DFT results

With r²SCAN+rVV10, we obtain for a free-standing (011) film of 8 cation layers cut from polar orthorhombic (Pca21) ZrO2 (polar axis c, with 1 HCl taken up on each face per 38 Å² cell) (remark: not checked against measurements; includes the effect of the field from its faces' net charge; it may have no barrier to the lower form; only metastable) an excess energy per surface area (mean of both faces, relative to the crystal and free HCl at 0 K) of 0.916 J/m², an energy relative to the bulk monoclinic (P21/c) phase and free HCl at 0 K of 305.0 meV per cation and an energy above the lowest structure found for this film of 42 meV per cation.
With one-shot HSE06 on r²SCAN+rVV10 orbitals and geometries, we obtain for a t-HfO2 (112) slab in vacuum (P42/nmc, 8 cation layers) (Miller indices based on a 3.6 × 3.6 × 5.2 Å unit cell, replacement of 3 O with 2 N, 1 such per 36 Å² cell on each surface) (remark: not checked against measurements; the film left that phase as it relaxed, and what it became depends on the search) an excess energy per surface area (mean of both faces, relative to the crystal and free NH3 and H2O at 0 K) of 3.052 J/m², an energy relative to the bulk monoclinic (P21/c) phase and free NH3 and H2O at 0 K of 1021.4 meV per cation and an energy change from the bare film (per 3 O replaced by 2 N, taking up NH3 and giving off H2O, negative if favorable) of 3.085 eV.